With r2SCAN meta-GGA, we obtain for Be7SiN6 (No. 7) (window: 880 1010) a strength of the strongest infrared line between 880 and 1010 cm⁻¹ of 719 km/mol per formula unit, a strength per volume of all the infrared lines between 880 and 1010 cm⁻¹ of 27.06 km/mol per Å³, a share of the strongest infrared line between 880 and 1010 cm⁻¹ in the strength of all of 4 % and a highest vibration at Γ, without the longitudinal shift of 1076 cm⁻¹.